Calculated properties

We ran rev-vdW-DF2 on LiAuH2(11-20) surface (R-3m) (14.1-Å-thick slab) (remark: doubtful: the k-points may have missed a band edge, or a crossing of bands) and found that its E_vac − E_CBM is 4.22 eV.
We ran SevenNet-l3i5 (machine-learned potential) on Ca6SnSiO2 (Fm-3m) and found that its heat of formation is -1.55 eV per atom.
We ran MS-PBEl on Co substituting for Ir in Y2IrNi3 (R-3m) (1 in 4) (remark: doubtful: it includes the strain energy of another functional's geometry) and found that its substitutional energy is 1.42 eV.
We ran r²SCAN on S substituting for P in Ba2MgP2 (Ibam) (1 in 12) and found that its unit-cell parameter a is 7.046 angstrom, its b lattice parameter is 13.10 angstrom, its unit-cell parameter c is 6.467 angstrom, its mean distance between the dopant and its 2 nearest neighbours is 2.619 angstrom and its relative change in mean atomic volume is -0.785 %.
We ran r²SCAN on Ruddlesden-Popper Sr3Fe2O6(101) surface (7.5-Å-thick slab) (remark: not the ground state) and found that its E_vac − E_CBM is 3.04 eV.
When Sn on the Cu site in chalcopyrite copper aluminum disulfide (I-42d) (1/10 substitution) is calculated with DFT-LDA (remark: doubtful), the total spin moment per cell is 0.260 μ_B and the maximum spin magnetic moment on a single atom is 0.123 μ_B.
We ran PET-MAD-S 1.6 (machine-learned potential) on a neutral Mg-on-Au antisite in BaMgAuAg (R3m) (32-atom cell, from the pure elements) and found that its energy of formation is 1.47 eV.
When the (100) surface of CsPb2Cl5 (Immm) (6.5 Å film) is calculated with r²SCAN, the mean distance to the closest neighbouring atom is 2.910 angstrom, the extent of the slab's atomic coordinates along the surface normal is 6.058 angstrom and the shortest interatomic contact is 2.725 angstrom.
When Sn substituting for Ga in GaAl5 (P-6m2) (1 in 4) is calculated with r2SCAN+D3(BJ), the substitutional energy is 0.80 eV.
When InCdBr3(001) surface (Pnma) (15.1-Å-thick slab) is calculated with PET-OMat-S (machine-learned potential), the surface formation energy is 0.04 J/m^2.
When a neutral In antisite on the Tl site (site 2 of 2) in Tl3In2I5 (C2/m) (30 atoms per supercell) is calculated with r²SCAN, the theoretical largest eigenvalue gap in the neighborhood of the Fermi level is 1.868 eV and the theoretical ε(lowest unoccupied) − ε(highest occupied) is 1.868 eV.
We ran HSE on HfNiGe (F-43m) and found that its theoretical energy gap is 0.72 eV.
When a neutral B interstitial in Sr2Pd5P2 (P4/mmm) (36-atom supercell, referenced to the pure elements) is calculated with SG4 (remark: doubtful: it includes the strain energy of another functional's geometry), the energy of formation is 0.25 eV.
When Al substituting for Sn (site 3 of 8) in Sn8Ge7Si (P1) (1 in 16) is calculated with HSE (remark: doubtful: it includes the strain energy of another functional's geometry), the substitutional energy is 0.02 eV.
When a neutral Bi antisite on the La site (next to 2 Bi, 8 La and 2 Sn) in La6SnBi (P4/mmm) (32 atoms per supercell) is calculated with r²SCAN, the mean density of states in a window of roughly ±0.4 eV centred on EF is 1.124 states/eV per atom.
When Ca3La4 (I4/mmm) is calculated with MACE-MPA-0 (machine-learned potential) (remark: without LO-TO splitting), the highest Γ-point phonon frequency is 144 cm-1.